First-principles data

| Crystal | System | Theory | Remark | E$_{ads}$ for reactive adsorption from the gas phase (negative if exothermic) [eV] |
|---|---|---|---|---|
| Ta(NMe2)5 adsorbed on bare Si(100), with buckled dimers (p(2×2)) | coverage 0.85 per nm², reacted: split into TaC6H18N3 (on Si) and 2 × C2H6N (on Si), 2 Ta-N bonds opened | r²SCAN+rVV10 | this method missed its lab check; other products may be lower | -3.73 |